a (11-20)-oriented Rh2Co3Ni surface in P3m1, No. 156 (3.9 Å thick layer) was studied in PBEsol+SOC, where its total magnetic moment per atom equals 1.28 μB per atom.
Substitutional selenium on the arsenic site (Se_{As}) (site 2 of 3) in InAl5N3As3 in Cm, No. 8 (1/9 substitution) was studied in r2SCAN+D3(BJ)-ATM+SOC (remark: doubtful: it includes the strain energy of another functional's geometry), where its substitution energy E_sub equals -0.38 eV.
Within rVV10, a (100)-oriented RuCo4Ni2 surface in I4mm, No. 107 (6.3 Å thick layer) (remark: doubtful: the cells may differ in a second way, such as a distortion that only some of them made, so their differences needn't come from the stated change) is found to have an electron work function of 4.79 eV.
Within DFT (PBEsol), a neutral phosphorus vacancy (V_{P}) in Ba4GeP in P4/mmm, No. 123 (24-atom cell, chemical potentials of the pure elements) is found to have a ΔE_f of 3.07 eV.
Within DFT (PBEsol), a (10-10) thin film of YCuPb (approximately 8 Å thick) is found to have a DOS within ~0.2 eV of E_F of 0.602 states/eV per atom.
Within DFT (PBEsol), Pt2AuAg3 in P-3m1, No. 164 is found to have a formation energy per atom of -0.05 eV/atom.
YScZnIn in F-43m, No. 216 was studied in PET-OMat-S (machine-learned potential), where its formation energy per atom equals -0.42 eV/atom.
A neutral O interstitial in CaTi2IrO8 in Cmmm (24-atom cell, from the pure elements) was studied in LAK (remark: doubtful: it includes the strain energy of another functional's geometry), where its ΔE_f equals 1.17 eV.
A neutral chromium vacancy (V_{Cr}) in CrTe2I in C2/m, No. 12 (24-atom host supercell) was studied in r2SCANh (remark: doubtful), where its theoretical widest band gap in the vicinity of the Fermi level equals 0.267 eV, its theoretical HOMO-LUMO energy gap ΔE_HL equals 0.267 eV, its total spin moment per cell equals 12 Bohr magnetons and its highest spin magnetic moment among all atomic sites equals 3.388 Bohr magnetons.
Neutral antisite hafnium on the nickel sublattice (Hf_{Ni}) in Hf4NiSi in P4/mcc, No. 124 (24-atom host supercell) was studied in HISS, where its DOS within ~0.4 eV of E_F equals 0.680 states/eV per atom.
Within DFT (PBEsol), the (11-20) surface of Ru2CoCu in P-6m2 (5.2 Å film) is found to have a DOS within ~0.2 eV of E_F of 1.353 states/eV per atom, a DOS spin polarization near E_F of -6.39 % and a highest spin magnetic moment among all atomic sites of 1.541 Bohr magnetons.
Within DFT (PBEsol), substitutional zinc on the silicon site (Zn_{Si}) in Ca4Al3Si in Pmm2, No. 25 (1/4 substitution) is found to have a substitution energy E_sub of 0.77 eV.
Within r2SCAN meta-GGA, substitutional silver on the manganese site (Ag_{Mn}) in defect chalcopyrite MnGa2Se4 (1/5 substitution) is found to have a total spin moment per cell of 19 Bohr magnetons and a highest spin magnetic moment among all atomic sites of 4.407 Bohr magnetons.
a (010)-oriented SrPtZn surface in Pnma, No. 62 (6.7 Å thick layer) was studied in DFT (PBEsol), where its surface energy σ equals 0.96 J/m^2.
Within DFT (PBEsol), substitutional copper on the silver site (Cu_{Ag}) in AgAl3As2Te2 in P-4m2, No. 115 (1/4 substitution) is found to have a substitution energy E_sub of -0.02 eV.
Ga substituting for Ge in K4Au7Ge2 in R-3m (1 in 4) was studied in DFT (PBEsol), where its substitution energy E_sub equals 0.11 eV.